Calculated properties

formula; symmetry; system; method; remark; result
PbClBr; Pnma; -; PET-OMAD-S (machine-learned potential); -; mean atomic volume 26.6 A^3/atom
tetragonal FeZn2(001) slab; I41/amd; 5.4 Å thick layer; HSEsol; doubtful: it includes the strain energy of another functional's geometry; surface energy per unit area 1.75 J/m^2
AgCd2AlSe4; I-42m; (100) surface, 15.0 Å film; PBEsol; -; electron affinity 5.05 eV
tetragonal HfPd2Cu(100) slab; I4/mmm; 9.8 Å thick layer; vdW-DF3-opt1; -; theoretical energy gap 0.00 eV